Calculated properties

Calculations on the removal of one surface atom as SiBr4(g) on reconstructed clean β-Si₃N₄(0001) surface after replacement of 4.0 N atoms per nm² with 3 Br each (lateral cell area of 1.50 nm²) with HSE06//r2SCAN+rVV10 (remark: not checked against measurements; a rebuilt layer, which a real surface needn't reach; an upper bound) yield a removal energy (at the easiest site found, with any ligands taken from the surface) of 0.53 eV.
Calculations on one additional O atom incorporated in an amorphous Ni₅₅W₄₅ matrix (one cell, migration-limiting saddle on the easiest endless route, neighbours Ni 1.85 Å, W 2.01 Å, W 2.10 Å, W 2.25 Å, zero-point energy not included) with PBEsol on rescaled r2SCAN geometries (remark: not checked against measurements; the glass itself settled at a site, which makes this unsure; a cell of the glass isn't fully settled; the settled glass's own saddles weren't calculated, which makes the barrier unsure; a most stable site has a host atom moved to another place, and a lower one may have been missed; for H in metallic glasses such barriers are mostly above the measured ones; a learned potential made the glass) yield an activation energy of diffusion of 2.20 eV.
Calculations on an unsupported (100) film of bct (P42/mnm) ZnO, 6 cation layers thick (planes indexed in a 5.5 × 5.5 × 3.3 Å lattice, (2×1) surface mesh, loading of 4 H₂O/36 Å² on each face) with r2SCAN+rVV10 (remark: not checked against measurements; some molecules are loosely bound and turn easily; sensitive to the arrangement of H) yield a magnitude of the difference between its faces' vacuum levels of 0.00 eV and a change in ionisation energy from the bare film (from the bulk band edge, mean of both faces) of -0.23 eV.
With r2SCAN+rVV10, we obtain for the band of the Hf-N stretch of N bonded to two C and Hf (mixed with the N-C stretch of CH3 bonded to N; the lower in wavenumber of 2 such; one mode per cell) at the reacting site before the step O-H* + (O)2Hf(NEtMe)2* → (O)3Hf(NEtMe)* + HNEtMe (earlier: Hf(NEtMe)4 binds at O-H and loses NEtMe as HNEtMe, then the grafted group loses NEtMe as HNEtMe to another O-H) on amorphous SiO₂ slab bearing 4.1 OH per square nanometer of surface (lateral cell size 1.5 nm²) (remark: not checked against measurements; one small patch, and a learned potential made the glass) an infrared intensity (per cell, field normal to the surface) of 11 km/mol.
Calculations on an isolated slab with 6 metal-atom layers built from bulk P21/c HfO₂ in the (001) orientation (2×1 in-plane supercell, bare slab, 1 La replacing Hf plus 1 F replacing O in a 53 Å² cell, dopants one cation layer below the surface) with r2SCAN+rVV10 (remark: not checked against measurements; includes a lasting rearrangement of the host) yield a shortest distance from La to F of 2.35 Å and a mean change in the bond vectors far from the dopants of 0.03 Å.
Calculations on the splitting of surface-bound N₂H₄ into 2 surface-bound NH₂ fragments on the (111) face of rhodium already carrying 3.0 PF₃ per square nanometer (simulation cell of 1.01 nm² in the surface plane) with optB88-vdW//rev-vdW-DF2 (remark: the same calculation in rev-vdW-DF2 missed its lab check on clean surfaces' barriers) yield an activation barrier from the adsorbed reactant of 0.47 eV, a reverse activation barrier from the separately adsorbed products of 1.65 eV and an energy of the transition state less that on the clean surface, both relative to the gas of -0.16 eV.
Calculations on ZrO2 (space group Pca21) (polar orthorhombic structure, axes b < c < a, in tension along [100], other stresses relaxed) with DFT (r2SCAN) yield a true tensile stress (at 5.6% tensile strain) of 9.25 GPa, a true tensile stress (at 6.2% tensile strain) of -1.59 GPa and a true tensile stress (at 7.5% tensile strain) of -0.56 GPa.
Calculations on the calcium-fluorine pair (Ca_Al–F_O) in α-Al₂O₃ (space group #167) (charge +2, spin 1, about C1 symmetry, nucleus: Ca with 1 F at 2.10 Å and 5 O at 2.14 to 2.28 Å, part of the defect, 4.06 Å from the atom with the most spin) with DD-PBE0 on HSE06 geometries (remark: the sign means little, as η is near 1) yield a quadrupole coupling eQVzz/h of ⁴³Ca of 1.88 MHz.